r2SCAN+rVV10 predicts that a free-standing (111) slab of nonpolar orthorhombic (Pbcn) ZrO2 with 2 cation layers (indexed on a 5.0 × 5.6 × 5.2 Å cell, bare) (remark: not checked against measurements; the Pbcn crystal isn't quite a minimum; it may have no barrier to the lower form; only metastable) has a surface stress along the cell's 7.22 Å edge (positive if tensile) of 1.90 N/m, a surface stress perpendicular to the cell's 7.22 Å edge (positive if tensile) of 1.90 N/m and a magnitude of the shear surface stress along the cell's 7.22 Å edge of 0.42 N/m.